Calculations on the Al_Si–F_O complex in hafnon (hafnium orthosilicate) (charge +1, spin 1/2, about C1 symmetry, nucleus: F with 1 Al at 1.73 Å and 2 Hf at 2.19 to 2.48 Å, part of the defect, 2.78 Å from the atom with the most spin) with r2SCAN on HSE06 geometries yield a Voronoi spin population of the atom of 0.002 electrons.
Calculations on Hf on La's site next to interstitial H in hexagonal La2O3 in P-3m1 (charge -1, spin 1/2, about Cs symmetry, nucleus: La with 7 O at 2.36 to 2.84 Å, 3.86 Å from the atom with the most spin) with r2SCAN on HSE06 geometries (remark: a lower, rearranged state exists; the cell is far too small for this state) yield a Voronoi spin population of the atom of 0.063 electrons.